Computed values

substrate-free HfO2 film 6 cation layers thick, cut parallel to the (-111) plane of the monoclinic P21/c crystal, bare, doped with 1 La for Hf and 1 interstitial H per 44 Å² cell, dopants in the outermost cation layer | r²SCAN+rVV10 (remark: this method missed its lab check) | segregation energy from the film's middle (negative if favorable) -2.943 eV per La
a-SiO2 slab with 4.1 surface OH per nm², reaction [C2H3O2]* + Ru(PhEt)(Et-chd) → [C2H3O2]Ru(PhEt)* + Et-chd (Ru(PhEt)(Et-chd) = (1-ethyl-1,4-cyclohexadiene)(ethylbenzene)ruthenium) at a full inhibitor layer of acetic acid (bound by AcOH + OH* → C2H3O2* + H2O; 3.4 per nm²), 1.45 nm² supercell | optB88-vdW//r²SCAN+rVV10 (remark: not checked against measurements; from a constrained structure, not a true saddle; one patch of a glass that a learned potential made; the products lie above the transition state; the slab has a lower form) | transition-state energy (relative to the separated reactants) 1.06 eV
Ga dangling bond (backed by three N) with added F near the interface of SiO2 on the polar faces of GaN, interface 1 (SiO2 on Ga-polar GaN(0001)), 0.7 Å into the GaN | r²SCAN (remark: one site in one model; the site was built around H, so may be tight; a lower structure may be missing; not checked against measurements) | binding energy (positive if bound) relative to interstitial F 4.9 Å into the GaN (Fermi level at mid-gap of GaN) 3.44 eV | binding energy (positive if bound) relative to interstitial F 4.9 Å into the GaN (Fermi level at the CBM of GaN) 3.39 eV
clean copper (111) versus OH-terminated amorphous SiO2 (4.1 OH/nm²), initial uptake of pentakis(dimethylamido)tantalum after the inhibitor butanethiol (100 Pa; a layer with a one-molecule gap in each cell wherever it stays), under 10 Pa of precursor | transition-state theory on rev-vdW-DF2//r²SCAN+rVV10 (no better than guessing on published processes) (remark: this method missed its lab check on sticking probabilities; first steps on ideal surfaces, not a film's selectivity; one patch of a glass that a learned potential made; the limits are for a further step that takes 1 s or no time; the slab has a lower form; this approach missed its lab check on selectivity; uptake on Cu(111) is rough) | lower limit of log10 of the uptake rate on Cu(111) over that on SiO2 (150 °C) -39.6 | lower limit of log10 of the uptake rate on Cu(111) over that on SiO2 (250 °C) -33.1 | upper limit of log10 of the uptake rate on Cu(111) over that on SiO2 (150 °C) -31.2 | upper limit of log10 of the uptake rate on Cu(111) over that on SiO2 (250 °C) -26.3
molybdenite (MoS2) [#194], interstitial boron atom (B_i) | r²SCAN+rVV10 with HSE06 band edges (remark: a lower state may be missing) | zero phonon line (hole capture at charge 0) 0.77 eV | relaxation energy (hole capture at charge 0) 0.84 eV
gas-phase reaction SiI3OCH3 → SiHI3 + HCHO | rev-vdW-DF2//PBE0-D3(BJ) (remark: the same calculation in ωB97M-V missed its lab check on main-group barriers) | activation enthalpy at 298 K (one step) 290.4 kJ/mol
gas-phase reaction BiH2Me → BiH2 + Me | ωB97M(2)//PBE0-D3(BJ) (remark: not checked against measurements) | bond dissociation enthalpy at 298 K 208.4 kJ/mol
elementary step AlCl2F* → AlClF* + Cl* at the Al/Ir-terminated (110) surface of IrAl | r²SCAN+rVV10//rev-vdW-DF2 (remark: this method puts whole depositions too far uphill) | reaction energy (each species adsorbed separately) 0.06 eV
Si(100)-(2×1), with one H on each dimer atom, band of the umbrella of CH3 bonded to O (mixed with the antisymmetric deformation of CH3 bonded to O; 3 modes per cell) at the reacting site after the step Si-H* + Si(nPr)(OMe)3 → Si-Si(nPr)(OMe)2* + MeOH, 1.2 nm² cell | rev-vdW-DF2 (remark: the product may have lower forms) | harmonic wavenumber (intensity-weighted mean) 1419 cm-1
gaseous Ru(allyl)I⁻, anion of: (allyl)iodoruthenium | ωB97M-V//ωB97X-D3(BJ) | ground-state spin multiplicity 2
TaAs [I41md], free-standing 0.45 nm thick (112) film, 4 atomic layers, unlike faces with the top one Ta-terminated, 300 K, current along [1-10] | RPBE on rescaled r²SCAN geometries (remark: not checked against measurements) | ballistic conductance per width (Fermi level shifted by -0.2 eV) 2.65 G₀/nm | ballistic conductance per width (Fermi level shifted by -0.1 eV) 1.13 G₀/nm | ballistic conductance per width (Fermi level shifted by +0.1 eV) 0.858 G₀/nm | ballistic conductance per width (Fermi level shifted by +0.2 eV) 1.78 G₀/nm
hydroxylated (0001) surface of wurtzite-type ZnO, bearing 5.6 bridging OH groups per square nanometre, reaction O-ZnEt* + O3 → O-Zn(OOOEt)* (oxidant's insertion; following O-H* + ZnEt2 → O-ZnEt* + C2H6; the grafted Zn is bonded to one O and one OH of the surface), 1.08 nm² surface cell | transition-state theory on rev-vdW-DF2//r²SCAN+rVV10 (remark: not checked against measurements; an electron probably moves on adsorption; its electronic state is in doubt; one determinant describes ozone poorly; the polar slab has an unscreened field; the surface has already gained unpaired spins) | log10 of the rate constant of crossing the barrier in s⁻¹ (from the adsorbed state, 100 °C) 8.4 | log10 of the rate constant of crossing the barrier in s⁻¹ (from the adsorbed state, 200 °C) 9.5 | log10 of the rate constant of crossing the barrier in s⁻¹ (from the adsorbed state, 300 °C) 10.3 | log10 of the rate constant of crossing the barrier in s⁻¹ (from the adsorbed state, 400 °C) 10.8
WC [#187], unsupported 4.97-nm-thick nanosheet with (0001) faces, made, 35 atomic layers thick, W-terminated top and bottom, current in the [11-20] direction at 300 K | RPBE on rescaled r²SCAN geometries (remark: not checked against measurements; its bands differ slightly from the self-consistent ones) | ballistic conductance per width 19.3 G₀/nm | ballistic conductance per cross-sectional area 0.300 ×10¹⁵ S/m² | ratio to the bulk's ballistic conductance per area 1.09 | ratio to the bulk's conductivity (at the same constant relaxation time) 1.08
gas-phase reaction Ru(C2H5)Cp(CO)2 + cyclo[NHSiH2NHSiH2] → Ru(cyclo[NSiH2NHSiH2])Cp(CO)2 + C2H6, second reactant: a molecular model of a silazane ring of two Si; surface modeled: silicon nitride | transition-state theory with Eckart tunneling on ωB97M-V//ωB97X-D3(BJ) (remark: not checked against measurements; a structure keeps a stray imaginary mode) | log10 of the rate constant in cm³ molecule⁻¹ s⁻¹ (100 °C, high-pressure limit) -46.5 | log10 of the rate constant in cm³ molecule⁻¹ s⁻¹ (200 °C, high-pressure limit) -40.0 | log10 of the rate constant in cm³ molecule⁻¹ s⁻¹ (300 °C, high-pressure limit) -35.7 | log10 of the rate constant in cm³ molecule⁻¹ s⁻¹ (400 °C, high-pressure limit) -32.6
dissociation of adsorbed CH3OH to adsorbed CH3 and OH on the Rh(111) surface with CO preadsorbed at a coverage of 6.0 nm⁻², surface cell area 1.01 nm² | harmonic transition-state theory on optB88-vdW//rev-vdW-DF2 (remark: the same calculation in rev-vdW-DF2 missed its lab check on clean surfaces' barriers) | log10 of the forward rate constant in s⁻¹ (200 °C) -4.0 | log10 of the forward rate constant in s⁻¹ (300 °C) -1.1 | log10 of the forward rate constant in s⁻¹ (400 °C) 0.9 | log10 of the backward rate constant in s⁻¹ (300 °C, per site at unit coverages) -0.5 | log10 of the reaction probability per collision from the gas (300 °C, if the layer doesn't block it) -8.5
monoclinic ZrO2 [#14], magnesium–chlorine defect pair (Mg_Zr–Cl_O), charge +3, at a 3-fold site of O, C1 symmetry, atom: the defect's Cl, with 2 O, 1 Mg and 3 Zr as neighbours | RPBE at r²SCAN's lattice | single-atom (Einstein) wavenumber (stiffest axis, with all other atoms held) 430 cm-1